dhcp Pd, +3% equibiaxial strain in (0001), other strain components zero | DFT-PBE | lowest optical phonon at the zone centre (negative if imaginary): 49.13 cm⁻¹
cubic SrF2 (Fm-3m), +2% biaxial strain in the (110) plane, other dimensions held | DFT (LDA) | lowest optical phonon at the zone centre (negative if imaginary): 208.1 cm⁻¹
InAlPAs (P3m1), +1% biaxial strain in the (0001) plane, other dimensions held | SevenNet-0+D3(BJ) (machine-learned potential) | lowest optical phonon at the zone centre (negative if imaginary): 64.74 cm⁻¹
Ag₂Co₃ (R3̄m, rhombohedral) | MACE-MPA-0 (machine-learned potential) | lowest optical phonon at the zone centre (negative if imaginary): 41.82 cm⁻¹
TaGa3 (I4/mmm), -1% biaxial strain in the (001) plane | PET-OMAD-S (machine-learned potential) | lowest optical phonon at the zone centre (negative if imaginary): 92.21 cm⁻¹
CuAu-ordered Ga₂PAs (P4̄m2, tetragonal) | DFT-PBEsol | lowest optical phonon at the zone centre (negative if imaginary): 85.36 cm⁻¹
InAlN₂ (Pmn2₁, orthorhombic), under 3 GPa | MACE-MPA-0 (machine-learned potential) | lowest optical phonon at the zone centre (negative if imaginary): 97.42 cm⁻¹
NaBiS₂ (R3̄m, rhombohedral), biaxial ε∥ = -0.5%, (0001) plane | PET-OMAD-S (machine-learned potential) | lowest optical phonon at the zone centre (negative if imaginary): 94.23 cm⁻¹
hcp Au (P63/mmc), +1.8% shear strain between [1-100] and [0001] | DFT-PBE | lowest optical phonon at the zone centre (negative if imaginary): 33.72 cm⁻¹
Be₁₂Zr (I4/mmm, tetragonal) | DFT-PBE (remark: doubtful) | lowest optical phonon at the zone centre (negative if imaginary): 253.2 cm⁻¹
NiWO4 (P2/c), +2% uniaxial strain along [100] | DFT-PBEsol (remark: not the ground state) | lowest optical phonon at the zone centre (negative if imaginary): 96.88 cm⁻¹
B3 AlP, biaxial ε∥ = -3%, (110) plane | DFT-PBEsol | lowest optical phonon at the zone centre (negative if imaginary): 450.9 cm⁻¹
FePt3Pd2 (Pmmm) | MACE-MPA-0 (machine-learned potential) | lowest optical phonon at the zone centre (negative if imaginary): 32.07 cm⁻¹
Li₃Cd (Fm3̄m, cubic) | DFT-PBEsol | lowest optical phonon at the zone centre (negative if imaginary): 180.7 cm⁻¹
HfTiO₄ (P4̄m2, tetragonal), using the HfZrO₄ cell parameters | optB88-vdW | lowest optical phonon at the zone centre (negative if imaginary): -167.4 cm⁻¹
Fe₂CoMn (P4/mmm, tetragonal) | DFT-PBEsol | lowest optical phonon at the zone centre (negative if imaginary): 125.6 cm⁻¹
In7PAs6 (R3) | GFN1-xTB (tight binding) | lowest optical phonon at the zone centre (negative if imaginary): 33.74 cm⁻¹
Ga₄TeSeS₂ (P3m1, trigonal), biaxial ε∥ = +1.6%, (0001) plane | SevenNet-0+D3(BJ) (machine-learned potential) | lowest optical phonon at the zone centre (negative if imaginary): 19.25 cm⁻¹
SiGe (P3m1), +1.5% biaxial strain in the (0001) plane | DFT-PBEsol | lowest optical phonon at the zone centre (negative if imaginary): 69.17 cm⁻¹
rock-salt InAs, biaxial ε∥ = +0.8%, (111) plane | GFN1-xTB (tight binding) | lowest optical phonon at the zone centre (negative if imaginary): 204.7 cm⁻¹
ScAg₂ (I4/mmm, tetragonal), +1% uniaxial deformation along [110] | PET-OMat-S (machine-learned potential) | lowest optical phonon at the zone centre (negative if imaginary): 113.3 cm⁻¹
Ga3AlS6 (Cm) | SevenNet-0 (machine-learned potential) | lowest optical phonon at the zone centre (negative if imaginary): 54.50 cm⁻¹
TiAsCl (P3m1), -1% biaxial strain in the (0001) plane | PET-OMAD-S+D3(BJ) (machine-learned potential) | lowest optical phonon at the zone centre (negative if imaginary): 153.5 cm⁻¹
LuYAl₂O₆ (Imm2, orthorhombic) | DFT (r2SCAN) | lowest optical phonon at the zone centre (negative if imaginary): 79.40 cm⁻¹ | mean electronic relative permittivity: 3.915 | long-wavelength refractive index (mean over directions): 1.979